DFT results

Formula  Symmetry  Case  Functional  Total magnetic moment per atom [μB/atom]
SnVF5  Immm, No. 71  ferromagnetically ordered  DFT-HSE06  0.29
VFeAs2  Pmc21, No. 26  ++−− spin pattern  DFT-r2SCAN  0.00
Y6Co4AgAu  I4/mmm  -  DFT-r2SCAN  0.25
RbReO3Cl  P21/m, No. 11  -  TM  0.07
Ta2Co12AlGa  I4/mmm, No. 139  -  DFT-PBEsol  0.68
Ru13Ir3  P4/mmm, No. 123  -  DFT-PBEsol  0.52
Ti5Co4Al  P4/mmm  -  DFT-PBEsol  0.25
CrPt4Ni3  I4/mmm, No. 139  uniaxial strain ∥ [001]: -2.4%  DFT (LDA)  0.09